Simulation summary

crystal	symmetry	theory	result
MoO$_{9}$Ra$_{3}$Y$_{2}$	P$\bar{3}$m1	r²SCAN	nearest-neighbour Mo–O distance 1.93 Å; nearest-neighbour Y–O distance 2.16 Å; nearest-neighbour Ra–O distance 2.98 Å
GaIr$_{2}$O$_{6}$	P321	r²SCAN	nearest-neighbour Ga–O distance 1.94 Å; nearest-neighbour Ir–O distance 1.97 Å
Ir2CuAl8	Immm	r²SCAN	nearest-neighbour Cu–Al distance 2.48 Å; nearest-neighbour Ir–Al distance 2.57 Å
C20H14MnO10	P-1	r2SCAN+rVV10	nearest-neighbour H–O distance 0.99 Å; nearest-neighbour H–C distance 1.08 Å; nearest-neighbour C–O distance 1.23 Å; d$_{NN}$(C–C) 1.36 Å; nearest-neighbour Mn–O distance 2.08 Å
ClO$_{2}$SbV	P2$_{1}$/m	r2SCAN+U	nearest-neighbour Sb–O distance 2.00 Å; nearest-neighbour V–O distance 2.14 Å; nearest-neighbour V–Cl distance 2.50 Å
AsTi$_{2}$Zr	Cmcm	r²SCAN	nearest-neighbour Ti–As distance 2.60 Å; nearest-neighbour Zr–As distance 2.80 Å
Ca5Pd4	Pnma	r²SCAN	d$_{NN}$(Pd–Pd) 2.70 Å; nearest-neighbour Ca–Pd distance 2.87 Å
InRh$_{2}$Zr	Fm$\bar{3}$m	r²SCAN	nearest-neighbour Rh–In distance 2.80 Å; nearest-neighbour Rh–Zr distance 2.80 Å
Li3TlTh2Te6	C2/m	r2SCAN+rVV10	nearest-neighbour Li–Te distance 2.95 Å; nearest-neighbour Th–Te distance 2.98 Å; nearest-neighbour Tl–Te distance 3.35 Å
Ir$_{3}$La$_{2}$P$_{4}$Zn	P$\bar{4}$m2	r²SCAN	nearest-neighbour Ir–P distance 2.37 Å; nearest-neighbour Zn–P distance 2.51 Å; nearest-neighbour La–P distance 3.15 Å
Co$_{2}$CuNi	R3m	r²SCAN	d$_{NN}$(Co–Co) 2.43 Å; nearest-neighbour Co–Ni distance 2.47 Å; d$_{NN}$(Cu–Cu) 2.48 Å
Hf5Ti2In5	C2/m	r²SCAN	nearest-neighbour Ti–In distance 2.88 Å; nearest-neighbour Hf–Ti distance 2.97 Å; nearest-neighbour Hf–In distance 3.05 Å
Na$_{3}$O$_{3}$PSe	R3c	r²SCAN	nearest-neighbour P–O distance 1.53 Å; nearest-neighbour P–Se distance 2.25 Å; nearest-neighbour Na–O distance 2.41 Å
Br$_{4}$H$_{4}$InN	I4$_{1}$/a	r2SCAN+rVV10	nearest-neighbour N–H distance 1.03 Å; nearest-neighbour H–Br distance 2.49 Å; nearest-neighbour In–Br distance 2.53 Å
Sc2Mn4Cu3C3	C2/c	r²SCAN	nearest-neighbour Mn–C distance 1.93 Å; nearest-neighbour Sc–C distance 2.26 Å; d$_{NN}$(Cu–Cu) 2.55 Å
BiLi$_{6}$NaO$_{6}$	R$\bar{3}$m	r²SCAN	nearest-neighbour Li–O distance 1.92 Å; nearest-neighbour Bi–O distance 2.12 Å; nearest-neighbour Na–Li distance 2.99 Å
LaAl3	Cmcm	r²SCAN	d$_{NN}$(Al–Al) 2.52 Å; nearest-neighbour La–Al distance 3.33 Å
C$_{10}$H$_{12}$Br$_{8}$MnN$_{6}$	P$\bar{1}$	r2SCAN+rVV10	nearest-neighbour N–H distance 1.01 Å; nearest-neighbour C–H distance 1.08 Å; nearest-neighbour C–N distance 1.33 Å; d$_{NN}$(C–C) 1.38 Å; nearest-neighbour C–Br distance 1.89 Å; nearest-neighbour H–Br distance 2.42 Å
HfZrZnAl	I-4m2	r²SCAN	nearest-neighbour Hf–Al distance 2.94 Å; nearest-neighbour Hf–Zn distance 2.94 Å; nearest-neighbour Zr–Zn distance 2.94 Å
Nb$_{2}$O$_{6}$Sr	P6$_{3}$/mcm	r²SCAN	nearest-neighbour Nb–O distance 1.99 Å; nearest-neighbour Sr–O distance 2.56 Å
B19′ CuZr	-	r²SCAN	d$_{NN}$(Cu–Cu) 2.54 Å; nearest-neighbour Zr–Cu distance 2.72 Å
C20H15N3O	P-1	r2SCAN+rVV10	nearest-neighbour H–N distance 1.02 Å; nearest-neighbour C–H distance 1.08 Å; nearest-neighbour C–O distance 1.23 Å; nearest-neighbour C–N distance 1.30 Å; d$_{NN}$(C–C) 1.38 Å
I$_{6}$Mn$_{2}$Rh	C2/m	r2SCAN+U+rVV10	nearest-neighbour Rh–I distance 2.66 Å; nearest-neighbour Mn–I distance 2.82 Å
Br$_{4}$CoLiRb	P2$_{1}$/m	r2SCAN+U+rVV10	nearest-neighbour Co–Br distance 2.39 Å; nearest-neighbour Li–Br distance 2.51 Å; nearest-neighbour Rb–Br distance 3.37 Å